Within r2SCAN meta-GGA, Ag$_{2}$GeS$_{2}$Se$_{2}$Zn (Fmm2, no. 42) (remark: doubtful) is found to have a hole mass (harmonic mean over directions) of 0.243 m_e. Within r2SCAN meta-GGA, BeCuGaSe$_{3}$ (Cc, no. 9) (ε$_{biax}$ = -1% in the (001) plane) (remark: doubtful) is found to have a hole mass (harmonic mean over directions) of 0.440 m_e. Ag$_{2}$AlBiO$_{4}$ (P2/m, no. 10) was studied in DFT (PBEsol) (remark: doubtful), where its hole mass (harmonic mean over directions) equals 0.829 m_e. Within DFT (PBEsol), BaAg2HfSe4 (I222) is found to have a hole mass (harmonic mean over directions) of 0.276 m_e, a shear modulus (Hill average) of 9.02 GPa, a Young's modulus (Hill average) of 24.96 GPa, a Poisson's ratio (Hill average) of 0.384 and a longitudinal speed of sound in a polycrystal of 2.704 km/s. CS$_{2}$ (P4$_{2}$/mnm, no. 136) (external pressure of 0.5 GPa) was studied in HSE06+D3 (remark: doubtful), where its hole mass (harmonic mean over directions) equals 0.893 m_e. HgLi$_{2}$S$_{2}$SnTe$_{2}$ (Fmm2, no. 42) was studied in PBEsol+D3(BJ) (remark: doubtful: the gap is so narrow that the bands may be inverted), where its hole mass (harmonic mean over directions) equals 0.232 m_e. Within DFT (PBEsol), HgS$_{2}$Te$_{3}$Zn$_{4}$ (Cm, no. 8) is found to have a hole mass (harmonic mean over directions) of 0.391 m_e. LaMnO$_{6}$Sb (P312, no. 149) was studied in r2SCAN meta-GGA, where its hole mass (harmonic mean over directions) equals 2.812 m_e, its largest spin moment on one atom equals 2.648 μB and its orbital moment of the most magnetic element equals -0.018 μB. Within PBEsol+D3, BaCa$_{2}$S$_{8}$Sr (P422, no. 89) is found to have a hole mass (harmonic mean over directions) of 0.467 m_e. Within r2SCAN meta-GGA, InGa4Al2N7 (R3m) is found to have a hole mass (harmonic mean over directions) of 0.729 m_e. AsB$_{2}$P (I$\bar{4}$2d, no. 122) (uniaxial ε_[001] = +1.6%, ε$_{⊥}$ = 0) was studied in r2SCAN meta-GGA, where its hole mass (harmonic mean over directions) equals 0.250 m_e, its energy relative to the unstrained cell equals 3.147 meV/atom and its uniaxial stress, positive in tension equals 5.113 GPa. Be$_{5}$Hg$_{3}$S$_{7}$Se (P3m1, no. 156) was studied in BEEF-vdW, where its hole mass (harmonic mean over directions) equals 0.611 m_e.